{"compound": "ZnInGaO4 (zinc indium gallium oxide)", "space_group": "R3m", "system": "Zr_Ga, ordered approximant, net defect charge +1 e, 1×10²⁶ defects/m³, e-ph scattering omitted", "method": "PBEsol (partly with r2SCAN force constants) + T-matrix and Boltzmann transport", "remark": "the same calculation in r2SCAN missed its lab check on dopants that give free carriers; the defect's scattering is probably a little low; the real, disordered material conducts heat much less well", "avg. phonon-defect relaxation rate 1/τ_def (f = 0.5 THz) [ns⁻¹]": 0.0058, "avg. phonon-defect relaxation rate 1/τ_def (f = 1 THz) [ns⁻¹]": 0.096, "avg. phonon-defect relaxation rate 1/τ_def (f = 1.5 THz) [ns⁻¹]": 0.55, "avg. phonon-defect relaxation rate 1/τ_def (f = 2 THz) [ns⁻¹]": 2.3, "avg. phonon-defect relaxation rate 1/τ_def (f = 3 THz) [ns⁻¹]": 29, "avg. phonon-defect relaxation rate 1/τ_def (f = 4 THz) [ns⁻¹]": 41}